{"formula": "β-Ga2O3", "sg": "C2/m", "case": "Ti on Ga's site next to a vacancy of Ga, in the lowest form on its migration path", "xc": "GGA-PBEsol", "remark": "not checked against measurements", "lowest principal value of the elastic dipole (positive if it expands the crystal) (charge -2, Fermi level at the valence band top) [eV]": -7.2, "middle principal value of the elastic dipole (positive if it expands the crystal) (charge -2, Fermi level at the valence band top) [eV]": 4.8, "highest principal value of the elastic dipole (positive if it expands the crystal) (charge -2, Fermi level at the valence band top) [eV]": 8.8}
{"formula": "hexagonal lanthanum(III) oxide", "sg": "P3̄m1", "case": "Fe_La center, in its lowest form at each charge", "xc": "r²SCAN", "remark": "the supercell may bias an open shell's anisotropy; not checked against measurements", "lowest principal value of the elastic dipole (positive if it expands the crystal) (charge +2, Fermi level at the valence band top) [eV]": -9.9, "middle principal value of the elastic dipole (positive if it expands the crystal) (charge +2, Fermi level at the valence band top) [eV]": -6.8, "highest principal value of the elastic dipole (positive if it expands the crystal) (charge +2, Fermi level at the valence band top) [eV]": 3.0}
{"formula": "diamond cubic Si", "sg": "Fd-3m", "case": "interstitial Sc, in its lowest form at each charge", "xc": "r²SCAN", "remark": "the spin is unsure", "lowest principal value of the elastic dipole (positive if it expands the crystal) (charge +1, Fermi level at the valence band top) [eV]": 7.8, "middle principal value of the elastic dipole (positive if it expands the crystal) (charge +1, Fermi level at the valence band top) [eV]": 7.8, "highest principal value of the elastic dipole (positive if it expands the crystal) (charge +1, Fermi level at the valence band top) [eV]": 9.6}
{"formula": "cubic indium sesquioxide", "case": "nearest-neighbor N_O–N_O pair, in its lowest form at each charge", "xc": "r²SCAN", "remark": "the supercell may bias an open shell's anisotropy; not checked against measurements", "lowest principal value of the elastic dipole (positive if it expands the crystal) (charge +3, Fermi level at the valence band top) [eV]": 11.2, "middle principal value of the elastic dipole (positive if it expands the crystal) (charge +3, Fermi level at the valence band top) [eV]": 16.2, "highest principal value of the elastic dipole (positive if it expands the crystal) (charge +3, Fermi level at the valence band top) [eV]": 17.9}
{"formula": "cubic Y2O3", "sg": "Ia-3", "case": "interstitial H, in the lowest form on its migration path", "xc": "GGA-PBEsol", "remark": "not checked against measurements", "lowest principal value of the elastic dipole (positive if it expands the crystal) (charge +1, Fermi level at the valence band top) [eV]": 0.0, "middle principal value of the elastic dipole (positive if it expands the crystal) (charge +1, Fermi level at the valence band top) [eV]": 2.3, "highest principal value of the elastic dipole (positive if it expands the crystal) (charge +1, Fermi level at the valence band top) [eV]": 4.7}
{"formula": "4H-silicon carbide", "case": "nearest-neighbor B_Si–Hᵢ pair, in its lowest form at each charge", "xc": "DD-r²SCAN", "remark": "not checked against measurements", "lowest principal value of the elastic dipole (positive if it expands the crystal) (charge -1, Fermi level at the valence band top) [eV]": -8.9, "middle principal value of the elastic dipole (positive if it expands the crystal) (charge -1, Fermi level at the valence band top) [eV]": -8.9, "highest principal value of the elastic dipole (positive if it expands the crystal) (charge -1, Fermi level at the valence band top) [eV]": 15.9}
{"formula": "monoclinic zirconium oxide", "case": "Sn_Zr center, in its lowest form at each charge", "xc": "HSEsol", "remark": "not checked against measurements", "lowest principal value of the elastic dipole (positive if it expands the crystal) (charge -2, Fermi level at the valence band top) [eV]": 14.5, "middle principal value of the elastic dipole (positive if it expands the crystal) (charge -2, Fermi level at the valence band top) [eV]": 16.3, "highest principal value of the elastic dipole (positive if it expands the crystal) (charge -2, Fermi level at the valence band top) [eV]": 25.4}
{"formula": "α-quartz silicon dioxide", "case": "Gaᵢ center, in the lowest form on its migration path", "xc": "r²SCAN", "remark": "not checked against measurements", "lowest principal value of the elastic dipole (positive if it expands the crystal) (charge +1, Fermi level at the valence band top) [eV]": 3.5, "middle principal value of the elastic dipole (positive if it expands the crystal) (charge +1, Fermi level at the valence band top) [eV]": 6.4, "highest principal value of the elastic dipole (positive if it expands the crystal) (charge +1, Fermi level at the valence band top) [eV]": 11.1}
{"formula": "β-silicon nitride", "sg": "P6₃/m", "case": "Hf_Si center, in its lowest form at each charge", "xc": "DD-r²SCAN", "remark": "the supercell may bias an open shell's anisotropy; not checked against measurements", "lowest principal value of the elastic dipole (positive if it expands the crystal) (charge -1, Fermi level at the valence band top) [eV]": 13.4, "middle principal value of the elastic dipole (positive if it expands the crystal) (charge -1, Fermi level at the valence band top) [eV]": 26.5, "highest principal value of the elastic dipole (positive if it expands the crystal) (charge -1, Fermi level at the valence band top) [eV]": 29.4}
{"formula": "hcp cobalt", "sg": "P6₃/mmc", "case": "P_Co center", "xc": "RPBE", "remark": "this method missed its lab check", "lowest principal value of the elastic dipole (positive if it expands the crystal) [eV]": -1.7, "middle principal value of the elastic dipole (positive if it expands the crystal) [eV]": -1.1, "highest principal value of the elastic dipole (positive if it expands the crystal) [eV]": -1.1}
{"formula": "L12 Al3Sc", "sg": "Pm-3m", "case": "Ru on Al's site", "xc": "GGA-PBEsol", "remark": "not checked against measurements", "lowest principal value of the elastic dipole (positive if it expands the crystal) [eV]": -2.2, "middle principal value of the elastic dipole (positive if it expands the crystal) [eV]": -1.4, "highest principal value of the elastic dipole (positive if it expands the crystal) [eV]": -1.4}
{"formula": "carbon (C)", "sg": "Fd3̄m", "case": "Wᵢ center, in the lowest form on its migration path", "xc": "GGA-PBEsol", "remark": "a rival form or path lies close; the same calculation in r2SCAN missed its lab check", "lowest principal value of the elastic dipole (positive if it expands the crystal) (charge 0) [eV]": 41.4, "middle principal value of the elastic dipole (positive if it expands the crystal) (charge 0) [eV]": 56.2, "highest principal value of the elastic dipole (positive if it expands the crystal) (charge 0) [eV]": 100.0}